Simulation summary

When Al<sub>3</sub>In<sub>3</sub>Sb<sub>2</sub>As<sub>4</sub> (#156) (1 GPa) is calculated with revM11, the computed energy band gap is 5.00 eV.

We ran GW (G₀W₀@HSE06) on Al<sub>3</sub>In<sub>2</sub>N<sub>5</sub> (#160) (10 GPa) and found that its computed energy band gap is 2.69 eV.

We ran HSE12s+SOC on hcp In (P63/mmc) and found that its computed energy band gap is 0.00 eV. In experiments on In (I4/mmm), the band gap is 0 eV (a metal, no gap).

We ran HSE06 on NiPdGe (#129) and found that its computed energy band gap is 0.00 eV.